- ZnNiCo₃La in P-6m2, hexagonal: PBEsol a 4.986 Å, unit cell dimension c 3.972 Å, density 8.540 g cm⁻³, average nearest-neighbor distance ⟨d_NN⟩ 2.518 Å, average nearest-neighbor distance around Ni (CN = 6) 2.441 Å, average nearest-neighbor distance around Co (CN = 6) 2.454 Å
- Mo₂S₃Se in P-3m1, trigonal, Cl replacing Se, 1 of 6 replaced: PBE+D3(BJ) a 3.171 Å, unit cell dimension c 24.41 Å, ⟨d⟩ from the doped site to its 3 NNs 2.483 Å, change in cell volume per atom -0.699 %
- ZnNaH₃ in Pm-3m, cubic: PBEsol a 3.635 Å
- ZrHfSe₄ in P2₁/m, monoclinic: PBE+D3(BJ) a 8.840 Å, unit cell dimension b 3.734 Å, unit cell dimension c 8.851 Å, conventional-cell β 93.58 °
- SnSi₇ in P3m1, trigonal: PBEsol a 3.914 Å, unit cell dimension c 13.01 Å
- Co₂B in I4/mcm, tetragonal, C replacing B, 1 of 8 replaced: PBE a 4.942 Å, unit cell dimension c 4.291 Å, ⟨d⟩ from the doped site to its 10 NNs 2.131 Å, change in cell volume per atom -0.155 %
- GaInSe₂ in P-6m2, hexagonal, Zn replacing In, 1 of 8 replaced: PBE+D3(BJ) a 3.891 Å, unit cell dimension c 16.06 Å, ⟨d⟩ from the doped site to its 4 NNs 2.497 Å, change in cell volume per atom -2.420 %
- Ru₂PSb in Pmn2₁, orthorhombic, Se replacing P, doped with 25% selenium: PBE a 3.484 Å, unit cell dimension b 5.931 Å, unit cell dimension c 6.474 Å, ⟨d⟩ from the doped site to its 6 NNs 2.612 Å, change in cell volume per atom 4.872 %
- ZnMgO₂ in Pmc2₁, orthorhombic: PBE a 3.305 Å, unit cell dimension b 5.677 Å, unit cell dimension c 5.233 Å
- MoWS₂Se₂ in P-6m2, hexagonal: PBE+D3(BJ) a 3.211 Å, unit cell dimension c 12.46 Å
- Co₇Ti₄Ge₆ in Im-3m, cubic, Fe replacing Co (6-fold site), 1 of 14 replaced: PBEsol a 7.568 Å, ⟨d⟩ from the doped site to its 6 NNs 2.365 Å, change in cell volume per atom -0.102 %
- Zn₂CdO₃ in P6₃mc, hexagonal, Cl replacing O (next to 4 Zn), 1 of 18 replaced: PBEsol a 3.360 Å, unit cell dimension c 16.74 Å, ⟨d⟩ from the doped site to its 4 NNs 2.450 Å, change in cell volume per atom 3.312 %
- NaCl: PBEsol a 5.611 Å, density 2.198 g cm⁻³, average nearest-neighbor distance ⟨d_NN⟩ 2.805 Å, average nearest-neighbor distance around Na (CN = 6) 2.805 Å [experiment: a = 5.63 Å (NaCl type, 298 K), density = 2.16 g/cm³ (face-centred cubic)]
- ZnCdMg₄O₆ in P-3m1, trigonal: PBEsol a 3.039 Å, unit cell dimension c 15.03 Å
- Mo₄TaTi in Amm2, orthorhombic: PBE a 4.489 Å, unit cell dimension b 3.188 Å, unit cell dimension c 13.55 Å
- PbSnMg₆O₂ in I4/mmm, tetragonal: PBE a 6.224 Å, unit cell dimension c 8.820 Å
- ZrN, (10-10) film, about 8 Å thick: PBEsol a 3.157 Å, unit cell dimension b 5.431 Å, average nearest-neighbor distance ⟨d_NN⟩ 2.221 Å, thickness between the outermost atoms 6.884 Å
- bcc Fe in Im-3m: PBE a 2.840 Å, density 8.096 g cm⁻³, average nearest-neighbor distance ⟨d_NN⟩ 2.460 Å, separation of the closest pair of atoms 2.460 Å [experiment: a = 2.86 Å, density = 7.874 g/cm³ (at STP)]
- α-Ti₃C₂Si: r²SCAN a 3.071 Å, unit cell dimension c 17.69 Å [experiment: a = 3.068 Å]
- ZrSeTe, 2D sheet: PBEsol a 3.813 Å, average nearest-neighbor distance ⟨d_NN⟩ 2.738 Å, thickness between the outermost atoms 3.375 Å, average nearest-neighbor distance around Te (CN = 3) 2.900 Å
- Al3InSb4 in P-43m: PBEsol a 6.252 Å
- ZrHfCN in P4/mmm, tetragonal: PBE a 3.270 Å, unit cell dimension c 4.620 Å
- Ca₄SrS₅ in R-3m, rhombohedral, Cl replacing S (site 2 of 3), 1 of 15 replaced: r²SCAN a 4.078 Å, unit cell dimension c 49.98 Å, ⟨d⟩ from the doped site to its 6 NNs 2.980 Å, change in cell volume per atom -0.248 %
- AlSc₂N₃ in P2/m, monoclinic, Hf replacing Sc (site 2 of 3), 1 of 8 replaced: PBE a 5.406 Å, unit cell dimension b 3.105 Å, unit cell dimension c 7.609 Å, ⟨d⟩ from the doped site to its 6 NNs 2.188 Å, change in cell volume per atom 0.130 %